tetragonal Cl4 F1 In2 Sc1 in P4/mmm | r2SCAN+rVV10 | net magnetization: 0.0 μB/atom
Ac2MgO4 in Cmce | GGA-PBEsol | net magnetization: 0.0 μB/atom
orthorhombic Na1 O3 Te1 in Ima2 | r²SCAN | net magnetization: 0.0 μB/atom
Ca4SnTe5 in I4/m | r²SCAN | net magnetization: 0.0 μB/atom
CsLaW2O8 in P-3m1 | r²SCAN | net magnetization: 0.0 μB/atom
tetragonal Rb1 Sb1 Sr1 in P4/nmm | r2SCAN+rVV10 | net magnetization: 0.0 μB/atom
trigonal Ba1 K2 O2 in P-3m1 | r²SCAN | net magnetization: 0.0 μB/atom
tetragonal In1 Ru1 Y2 in P4/mmm | GGA-PBE | net magnetization: 0.0 μB/atom
tetragonal Ge1 Li2 Ni2 Si1 in P4mm | r²SCAN | net magnetization: 0.0 μB/atom
orthorhombic Hg1 Li1 Zn1 in Pnma | r²SCAN | net magnetization: 0.0 μB/atom
VH in Cccm | r²SCAN | net magnetization: 0.0 μB/atom
CaNiGeH in P4/nmm | r²SCAN | net magnetization: 0.0 μB/atom